{"formula": "Rh2NiSi", "sg": "Fm-3m", "xc": "r²SCAN", "mean net atomic charge of Rh from Bader analysis [e]": -0.54, "mean net atomic charge of Ni from Bader analysis [e]": 0.31, "mean net atomic charge of Si from Bader analysis [e]": 0.77}
{"formula": "rhombohedral K₃Ce₃InSe₈", "sg": "R3̄m", "xc": "r2SCAN+rVV10", "mean net atomic charge of K from Bader analysis [e]": 0.81, "mean net atomic charge of Ce from Bader analysis [e]": 1.86, "mean net atomic charge of In from Bader analysis [e]": 1.26, "mean net atomic charge of Se from Bader analysis [e]": -1.16}